DFT results

| Formula | Case | Theory | Remark | Result |
|---|---|---|---|---|
| aqueous oxidation of the Si-Si bond of Si(OH)-Si across the dimer of a nine-atom cage cut from Si(100) and capped with H (a cluster model of silicon) by H2O2 | multistep oxidation in 1 M etchant with 3 extra explicit solvent waters | LC-ωPBE-D3(BJ)/SMD//B3LYP-D4 | this method missed its lab check; the change with temperature is unreliable | base-10 logarithm of the per-bond Eyring rate in s⁻¹ at 80 °C and an etchant concentration of 1 mol L⁻¹ -5.1 |
| wet-chemical Si-H bond oxidation by aqueous PAA (peracetic acid) in a Si(SiH₃)(OH)₂-H cluster representing silicon | multistep oxidation in 1 M etchant with 3 extra explicit solvent waters | ωB97M-V/C-PCM//B3LYP-D4 | this method missed its lab check; the change with temperature is unreliable | base-10 logarithm of the per-bond Eyring rate in s⁻¹ at 80 °C and an etchant concentration of 1 mol L⁻¹ -4.8 |
| Si-Si bond cleavage in Si(OH)F₂-SiH₃ (a cluster model of silicon) by OH⁻ in aqueous solution | microsolvated by 3 extra waters, 1 mol/L etchant, associative route | DLPNO-CCSD(T)/CBS//B3LYP-D4 plus ωB97M-V/SMD solvation | this method missed its lab check; the change with temperature is unreliable | base-10 logarithm of the per-bond Eyring rate in s⁻¹ at 80 °C and an etchant concentration of 1 mol L⁻¹ 3.7 |
| the aqueous cleavage of the Si-N bond of Si(NH2)2(OH)-NHSiH3 (a cluster model of silicon nitride) by F⁻ | 3 further explicit waters, etchant at 1 mol/L, associative path | LC-ωPBE-D3(BJ)/SMD//B3LYP-D4 | this method missed its lab check; the change with temperature is unreliable; ωB97M-V's Si-N barriers are far below those from measured etch rates | base-10 logarithm of the per-bond Eyring rate in s⁻¹ at 80 °C and an etchant concentration of 1 mol L⁻¹ -0.2 |
| aqueous cleavage of the Si-O bond of Si(OCH3)2(CH=CH2)-OCH3 by OH⁻ | microsolvated by 3 extra waters, 1 mol/L etchant, associative route | PBE0-D3(BJ)/SMD//B3LYP-D4 | this method missed its lab check; the change with temperature is unreliable | base-10 logarithm of the per-bond Eyring rate in s⁻¹ at 80 °C and an etchant concentration of 1 mol L⁻¹ 0.0 |
| H₃PO₄-mediated Si–N bond breaking with H₃O⁺ participation in the Si(NH₂)₂(OH)-NHSiH₃ cluster model of SiN_x in aqueous media | associative route in 1 M pre-associated etchant with 3 extra explicit solvent waters | LC-ωPBE-D3(BJ)/SMD//B3LYP-D4 | this method missed its lab check; the change with temperature is unreliable; probably overstates the barrier, as another protonated group would leave first; ωB97M-V's Si-N barriers are far below those from measured etch rates | decadic logarithm of the Eyring–Polanyi rate per bond in s⁻¹ at 80 °C with the pre-formed etchant complex at 1 mol dm⁻³ 5.1; decadic logarithm of the Eyring–Polanyi rate per bond in s⁻¹ at 160 °C with the pre-formed etchant complex at 1 mol dm⁻³ 6.8 |
| aqueous-phase scission of the yttrium–oxygen bond in Y(OH)₂(H₂O)-OY(OH)₂(H₂O) (a molecular model for Y₂O₃) by the OH⁻ ion | 3 additional explicit water molecules, 1 M etchant, hydrolysis | r2SCAN-D4/SMD//B3LYP-D4 | this method missed its lab check; the change with temperature is unreliable; the metal has fewer neighbors than in many solids, so may react far more easily than its film; the metal may hold too few waters; ωB97M-V's barriers on metals are below measured ones; forms with a further bridge, which can be much lower, were left out | base-10 logarithm of the per-bond Eyring rate in s⁻¹ at 80 °C and an etchant concentration of 1 mol L⁻¹ 8.3 |
| aqueous oxidation of the Si-Si bond of SiH(GeH3)2-SiH3 (a cluster model of SiGe) by HO2⁻ | multistep oxidation in 1 M etchant with 3 extra explicit solvent waters | ωB97M-V/C-PCM//B3LYP-D4 | this method missed its lab check; the change with temperature is unreliable | base-10 logarithm of the per-bond Eyring rate in s⁻¹ at 80 °C and an etchant concentration of 1 mol L⁻¹ 3.8 |
| aqueous-phase scission of the tin–oxygen bond in Sn(OH)₃-OSn(OH)₃ (a molecular model for SnO₂) by the HF₂⁻ ion | no further explicit waters, etchant at 1 mol/L, a path on which the metal first binds the new group | LC-ωPBE-D3(BJ)/SMD//B3LYP-D4 | this method missed its lab check; the change with temperature is unreliable; the metal has fewer neighbors than in many solids, so may react far more easily than its film; the metal may hold too few waters; with so few waters the separated reactants lie too high, so the etchant seems too reactive; ωB97M-V's barriers on metals are below measured ones; forms with a further bridge, which can be much lower, were left out | base-10 logarithm of the per-bond Eyring rate in s⁻¹ at 80 °C and an etchant concentration of 1 mol L⁻¹ -3.2 |
| Si-Si bond scission by OH⁻(aq) across the Si(OH)-Si dimer of the H-passivated Si9 cage cut from Si(100) to model silicon | 3 extra explicit H2O, [etchant] = 1 M, direct route, no adduct | PBE0-D3(BJ)/SMD//B3LYP-D4 | this method missed its lab check; the change with temperature is unreliable; a lower path may exist | base-10 logarithm of the per-bond Eyring rate in s⁻¹ at 80 °C and an etchant concentration of 1 mol L⁻¹ 2.0 |
| cleavage of the Si-N bond in Si(OH)₃-N(SiH₃)₂ (a Si3N4 model cluster) by aqueous F⁻ | microsolvated by 3 extra waters, 1 mol/L etchant, associative route | ωB97M-V/C-PCM//B3LYP-D4 | this method missed its lab check; the change with temperature is unreliable; ωB97M-V's Si-N barriers are far below those from measured etch rates | base-10 logarithm of the per-bond Eyring rate in s⁻¹ at 80 °C and an etchant concentration of 1 mol L⁻¹ 0.1 |
| Si–O bond cleavage in Si(OH)₃-OSi(OH)₃ (a cluster model of SiO₂) by NH₃ in aqueous solution | microsolvated by 3 extra waters, 1 mol/L etchant, associative route | PBE0-D3(BJ)/SMD//B3LYP-D4 | this method missed its lab check; the change with temperature is unreliable | base-10 logarithm of the per-bond Eyring rate in s⁻¹ at 80 °C and an etchant concentration of 1 mol L⁻¹ -2.7 |
| cleavage of the Si–F bond in Si(OH)₃-F by aqueous NH₃ | microsolvated by 3 extra waters, 1 mol/L etchant, associative route | DLPNO-CCSD(T)/CBS//B3LYP-D4 plus ωB97M-V/SMD solvation | this method missed its lab check; the change with temperature is unreliable | base-10 logarithm of the per-bond Eyring rate in s⁻¹ at 80 °C and an etchant concentration of 1 mol L⁻¹ -1.0 |
| aqueous cleavage of the Si-N bond of Si(OPO(OH)2)(OH)2-NHSiH3 (a cluster model of nitride in phosphoric acid) by H3PO4 | microsolvated by 3 extra waters, 1 mol/L etchant, associative route | LC-ωPBE-D3(BJ)/SMD//B3LYP-D4 | this method missed its lab check; the change with temperature is unreliable; ωB97M-V's Si-N barriers are far below those from measured etch rates | base-10 logarithm of the per-bond Eyring rate in s⁻¹ at 80 °C and an etchant concentration of 1 mol L⁻¹ 7.7; base-10 logarithm of the per-bond Eyring rate in s⁻¹ at 160 °C and an etchant concentration of 1 mol L⁻¹ 8.6 |
| aqueous Si-Si bond oxidation by H₂O₂ with added NH₃ in the Si(SiH₃)F₂-SiH₃ cluster used to model silicon | extra explicit H2O: 3, etchant: 1 M and preassociated, oxidation: multistep | LC-ωPBE-D3(BJ)/SMD//B3LYP-D4 | this method missed its lab check; the change with temperature is unreliable | decadic logarithm of the Eyring–Polanyi rate per bond in s⁻¹ at 80 °C with the pre-formed etchant complex at 1 mol dm⁻³ 5.1 |
| aqueous cleavage of the Al-O bond of [Al(H2O)5-OH2]³⁺ by water | H₂O/H₂O exchange in pure water, 3 explicit waters in addition to the reactants | ωB97M-V/C-PCM//B3LYP-D4 | this method missed its lab check; the change with temperature is unreliable; continuum solvation is poor at so high a charge; ωB97M-V's barriers on metals are below measured ones | log10 k (Eyring, per bond, k in s⁻¹, 80 °C, pure water) 4.8; log10 k (Eyring, per bond, k in s⁻¹, 160 °C, pure water) 6.4 |
| the aqueous cleavage of the Si-Si bond of Si(OH)3-SiH3 (a cluster model of silicon) by water | 3 further explicit waters, in pure water, associative path | r2SCAN-D4/SMD//B3LYP-D4 | this method missed its lab check; the change with temperature is unreliable | log10 k (Eyring, per bond, k in s⁻¹, 80 °C, pure water) -1.9; log10 k (Eyring, per bond, k in s⁻¹, 160 °C, pure water) -0.8 |
| the aqueous cleavage of the Si-O bond of Si(C3H7)(OH)2-OSiH3 (a cluster model of a low-k film or a silane's monolayer) by water (helped by H3PO4) | 3 further explicit waters, etchant at 1 mol/L, associative path | LC-ωPBE-D3(BJ)/SMD//B3LYP-D4 | this method missed its lab check; the change with temperature is unreliable | base-10 logarithm of the per-bond Eyring rate in s⁻¹ at 80 °C and an etchant concentration of 1 mol L⁻¹ -2.2; base-10 logarithm of the per-bond Eyring rate in s⁻¹ at 160 °C and an etchant concentration of 1 mol L⁻¹ -1.4 |
| reaction of aqueous HF with Si(SiH₃)(SnH₃)(OH)-H (a cluster model of SiGeSn) that breaks the Si-H bond | microsolvated by 3 extra waters, 1 mol/L etchant, associative route | LC-ωPBE-D3(BJ)/SMD//B3LYP-D4 | this method missed its lab check; the change with temperature is unreliable | base-10 logarithm of the per-bond Eyring rate in s⁻¹ at 80 °C and an etchant concentration of 1 mol L⁻¹ 1.1 |
| the aqueous cleavage of the Si-N bond of SiH2(NH2)-NHSiH3 (a cluster model of hydrogen-rich nitride or polysilazane) by HF2⁻ | 3 further explicit waters, etchant at 1 mol/L, associative path | r2SCAN-D4/SMD//B3LYP-D4 | this method missed its lab check; the change with temperature is unreliable; probably overstates the barrier, as another protonated group would leave first; ωB97M-V's Si-N barriers are far below those from measured etch rates | base-10 logarithm of the per-bond Eyring rate in s⁻¹ at 80 °C and an etchant concentration of 1 mol L⁻¹ 6.3 |
| Ga–P bond cleavage in Ga(OH)₂(H₂O)-PH₂ (a cluster model of GaP) by H₃PO₄ in aqueous solution | 3 additional explicit water molecules, 1 M etchant, pathway in which the metal first binds the incoming group | r2SCAN-D4/SMD//B3LYP-D4 | this method missed its lab check; the change with temperature is unreliable; the metal has fewer neighbors than in many solids, so may react far more easily than its film; the metal may hold too few waters; ωB97M-V's barriers on metals are below measured ones | base-10 logarithm of the per-bond Eyring rate in s⁻¹ at 80 °C and an etchant concentration of 1 mol L⁻¹ 4.5; base-10 logarithm of the per-bond Eyring rate in s⁻¹ at 160 °C and an etchant concentration of 1 mol L⁻¹ 6.0 |
| Ge–O hydrolysis (cluster: Ge(OH)₃-OGeH₃, model for: GeO₂, reagent and solvent: water) | +3 explicit H2O, pure H2O, associative | r2SCAN-D4/SMD//B3LYP-D4 | this method missed its lab check; the change with temperature is unreliable | log10 k (Eyring, per bond, k in s⁻¹, 80 °C, pure water) 4.1; log10 k (Eyring, per bond, k in s⁻¹, 160 °C, pure water) 3.8 |
| aqueous SiH₂(SiH₃)-H + OH⁻ reaction (Si-H cleavage, Si cluster model) | microsolvated by 3 extra waters, 1 mol/L etchant, associative route | LC-ωPBE-D3(BJ)/SMD//B3LYP-D4 | this method missed its lab check; the change with temperature is unreliable | base-10 logarithm of the per-bond Eyring rate in s⁻¹ at 80 °C and an etchant concentration of 1 mol L⁻¹ 0.7 |
| H₃O⁺-promoted acid hydrolysis of the Si–N bond at the Si(OH)₂-NH unit of the silicon nitride model ring Si(OH)₂NH(SiH₂NH)₃ in water | microsolvated by 3 extra waters, 1 mol/L etchant, associative route | r2SCAN-D4/SMD//B3LYP-D4 | this method missed its lab check; the change with temperature is unreliable; ωB97M-V's Si-N barriers are far below those from measured etch rates | base-10 logarithm of the per-bond Eyring rate in s⁻¹ at 80 °C and an etchant concentration of 1 mol L⁻¹ 5.0; base-10 logarithm of the per-bond Eyring rate in s⁻¹ at 160 °C and an etchant concentration of 1 mol L⁻¹ 4.4 |